PbLa2Te4(100) surface (I-42d, tetragonal) | r²SCAN+rVV10 | surface energy: 0.51 J m-2
ZnIn2SnSb4 (I-42m, tetragonal) | r²SCAN+rVV10 (remark: without spin-orbit coupling) | computed band gap: 0.11 eV
CaY3 (P-6m2) | r²SCAN+rVV10 | bulk elastic modulus: 34 GPa
FeTi2O2(PO4)2 (P21/c) | r²SCAN+U | shear modulus G: 47 GPa | Young's modulus of elasticity: 122 GPa